Simulation summary

r²SCAN run on Mg2NiIn3 in No. 63 finished: density ρ = 5.82 g/cm3
r²SCAN run on Sr3IrAg in No. 12 finished: density ρ = 5.38 g/cm3
r²SCAN run on Ba2Au3GaGe4 in No. 115 finished: density ρ = 8.97 g/cm3
r2SCAN+U run on MnGa2F6 in No. 15 (remark: elastically unstable) finished: density ρ = 3.81 g/cm3
r2SCAN+rVV10 run on Cs2LiPuCl6 in No. 225 finished: density ρ = 4.17 g/cm3
r²SCAN run on Ta2O5 in Pmma finished: density ρ = 8.43 g/cm3 [measured: Ta2O5 (phase not stated): density 8.2 g/cm³ (given as specific gravity)]
r²SCAN run on MgAg2Ga3 in No. 65 (remark: elastically unstable) finished: density ρ = 7.02 g/cm3
r²SCAN run on Sr2InTeO6 in No. 14 finished: density ρ = 6.12 g/cm3
r2SCAN+rVV10 run on C5H11GdO8 in No. 11 finished: density ρ = 2.53 g/cm3
r²SCAN run on La2Pt3Au4 in No. 69 (remark: elastically unstable) finished: density ρ = 15.2 g/cm3
r2SCAN+U run on Sr3YNi2O8 in No. 38 finished: density ρ = 5.71 g/cm3
r²SCAN run on SrCaHfSnO6 in F-43m finished: density ρ = 6.42 g/cm3
r2SCAN+rVV10 run on Sn3Te2S in C2/c finished: density ρ = 6.09 g/cm3
r²SCAN run on NaTbSi2O6 in No. 14 finished: density ρ = 4.15 g/cm3
r²SCAN run on RhPdBi in No. 129 (remark: elastically unstable) finished: density ρ = 12.3 g/cm3
r2SCAN+rVV10 run on KAg2NbSe4 in No. 40 finished: density ρ = 4.75 g/cm3